First-principles data

the aqueous oxidation of the Si-H bond of Si(GeH3)F2-H (a cluster model of SiGe) by H2O2, 3 further explicit waters, etchant at 1 mol/L, multistep oxidation / LC-ωPBE-D3(BJ)/SMD//B3LYP-D4 (remark: this method missed its lab check) / activation free energy at 25 °C (largest rise from the reactants or any earlier minimum): 112.5 kJ mol⁻¹ / base-10 logarithm of the per-bond Eyring rate in s⁻¹ at 25 °C and an etchant concentration of 1 mol L⁻¹: -6.9
aqueous-phase reaction of F⁻ with GeH(SiH3)F-H (SiGe cluster model) that breaks the Ge-H bond, explicit solvation by 3 further H2O, 1 mol dm⁻³ etchant, by an associative mechanism / DLPNO-CCSD(T)/CBS//B3LYP-D4 plus ωB97M-V/SMD solvation (remark: this method missed its lab check; ωB97M-V's barriers for Ge and SiGe are far above those from measured etch rates) / activation free energy at 25 °C (largest rise from the reactants or any earlier minimum): 164.3 kJ mol⁻¹ / base-10 logarithm of the per-bond Eyring rate in s⁻¹ at 25 °C and an etchant concentration of 1 mol L⁻¹: -16.0
the aqueous cleavage of the Si-O bond of Si(CH3)2(OH)-OSiH3 (a cluster model of a low-k organosilicate) by HF2⁻, 3 further explicit waters, etchant at 1 mol/L, associative path / ωB97M-V/C-PCM//B3LYP-D4 (remark: this method missed its lab check) / activation free energy at 25 °C (largest rise from the reactants or any earlier minimum): 68.8 kJ mol⁻¹ / base-10 logarithm of the per-bond Eyring rate in s⁻¹ at 25 °C and an etchant concentration of 1 mol L⁻¹: 0.7
neutral Ge–Si bond hydrolysis in GeH2(OH)–SiH3 (SiGe cluster model) in water, pure water, 3 explicit water molecules added, direct reaction, no adduct formed / PBE0-D3(BJ)/SMD//B3LYP-D4 (remark: this method missed its lab check; ωB97M-V's barriers for Ge and SiGe are far above those from measured etch rates) / activation free energy at 25 °C (largest rise from the reactants or any earlier minimum): 162.2 kJ mol⁻¹ / log10 k (Eyring, per bond, k in s⁻¹, 25 °C, pure water): -15.6